Calculated properties

## monoclinic Hf2ZrC3 in P2/m, boron dopant on a carbon site (B(C)) (site 1 of 4), doped with 16.7% boron
PBEsol results
density of states within about 0.4 eV of the Fermi level: 0.222 states/eV per atom

## rhombohedral CSi7 in R3
PBEsol results
density of states within about 0.4 eV of the Fermi level: 0.163 states/eV per atom